Computed values

At the rev-vdW-DF2 level, BN(C(CH3)(NCH3))(CH3) on a (111)-oriented Cu surface shows a q_ads (Bader) of -0.03 e, an adsorption-induced work function shift Δφ for a surface area of 0.9 nm² per adsorbate of -1.77 eV and an upper end of the adsorbate's harmonic vibrational spectrum of 3080 cm-1.

According to rev-vdW-DF2, the MoO(CH2CHCH2)/Mo(321) adsorption system has a q_ads (Bader) of -1.52 e, an adsorption-induced work function shift Δφ for a surface area of 1.11 nm² per adsorbate of -0.25 eV and an upper end of the adsorbate's harmonic vibrational spectrum of 3047 cm-1.

According to r²SCAN+rVV10, BuSH adsorbed on α-quartz SiO2(0001) with 9.7 geminal silanols per nm² (coverage 0.70 per nm², intact) has an adsorbate net charge from Bader analysis of 0.07 e and a VL shift upon adsorption of -0.22 eV.

At the rev-vdW-DF2 level, the CCO/Ir(211) adsorption system shows a q_ads (Bader) of -0.54 e, an adsorption-induced work function shift Δφ for a surface area of 1.09 nm² per adsorbate of 0.38 eV and an upper end of the adsorbate's harmonic vibrational spectrum of 1658 cm-1.

According to rev-vdW-DF2, MoHCp2 adsorbed on Si-terminated hexagonal MoSi2(10-11) (remark: the surface itself rearranges) has a q_ads (Bader) of -1.06 e, an adsorption-induced work function shift Δφ for a surface area of 1.78 nm² per adsorbate of -1.08 eV and an upper end of the adsorbate's harmonic vibrational spectrum of 3149 cm-1.

At the r²SCAN+rVV10 level, CpH adsorbed on hydroxylated α-Al2O3(0001), with 15.3 bridging OH per nm² (coverage 0.73 per nm², intact) shows an adsorbate net charge from Bader analysis of 0.03 e and a VL shift upon adsorption of 0.02 eV.

At the r²SCAN+rVV10 level, RuCp2 adsorbed on amorphous Si3N4 with 4.3 NH2 and 4.3 NH per nm² (molecular adsorption, coverage 0.86 nm⁻²) (remark: one small patch, and a learned potential made the glass; the surface is metastable, as it has a lower form) shows an adsorbate net charge from Bader analysis of 0.00 e and a VL shift upon adsorption of -0.13 eV.

According to r²SCAN+rVV10, atomic N adsorbed on bare anatase TiO2(101) (coverage of 0.86 × 10¹⁴ cm⁻²) has an adsorbate net charge from Bader analysis of -0.13 e, a VL shift upon adsorption of 0.21 eV and an adsorbate magnetic moment, Hirshfeld spin analysis, magnitude of 0.63 μ_B.

According to rev-vdW-DF2, the Si(CH3)3/Ru(0001) adsorption system has a q_ads (Bader) of 0.13 e, an adsorption-induced work function shift Δφ for a surface area of 1.02 nm² per adsorbate of -0.80 eV and an upper end of the adsorbate's harmonic vibrational spectrum of 3031 cm-1.

According to r²SCAN+rVV10, BF3 adsorbed on Si(100)-(2×1), with one Cl on each dimer atom (coverage 0.85 per nm², intact) has an adsorbate net charge from Bader analysis of -0.02 e and a VL shift upon adsorption of 0.05 eV.

According to rev-vdW-DF2, CH2C adsorbed on Si-terminated IrSi(011) (axes b < a < c) has a q_ads (Bader) of -0.67 e, an adsorption-induced work function shift Δφ for a surface area of 1.57 nm² per adsorbate of -0.21 eV and an upper end of the adsorbate's harmonic vibrational spectrum of 3027 cm-1.

According to rev-vdW-DF2, SiH3SiH adsorbed on the Si-terminated C54 TiSi2(111) surface has a q_ads (Bader) of -0.08 e, an adsorption-induced work function shift Δφ for a surface area of 1.36 nm² per adsorbate of -0.12 eV and an upper end of the adsorbate's harmonic vibrational spectrum of 2151 cm-1.